{"formula": "Nb3VMo4", "sg": "Pmmm", "xc": "r2SCAN meta-GGA", "ħω_p [eV]": 7.47, "Fermi velocity vF (rms) [×10⁵ m/s]": 7.70, "ρ0λ product [×10⁻¹⁶ Ω m²]": 7.16, "minimum plasma frequency [eV]": 6.58, "maximum Drude plasma frequency [eV]": 8.11, "ρλ product along the best axis [×10⁻¹⁶ Ω m²]": 6.13}
{"formula": "Sc₅ZnIn₃", "sg": "No. 193", "xc": "r2SCAN meta-GGA", "net magnetic moment μ [Bohr magnetons per atom]": 0.00}
{"formula": "Ba₃NbV₂O₉", "sg": "No. 8", "xc": "r²SCAN+U", "V–O nearest-neighbor distance [Å]": 1.81, "Nb–O nearest-neighbor distance [Å]": 1.96, "Ba–O nearest-neighbor distance [Å]": 2.82}
{"formula": "Rb₄Cd₂PbGe", "sg": "No. 38", "xc": "r²SCAN with spin–orbit coupling", "spin-orbit-induced spin splitting in the valence band [meV]": 13, "linear spin-splitting coefficient for holes [eV Å]": 0.29, "conduction band spin-splitting energy [meV]": 15, "conduction-band spin-splitting coefficient α [eV Å]": 0.39}